DFT results

* tetragonal GaBAs2 (space group #115), under biaxial strain of -1% in the (001) plane: MS2 mean atomic volume 17.5 A^3/atom
* rhombohedral GaAlN2 (space group #160): DFT-PBEsol mean atomic volume 10.9 A^3/atom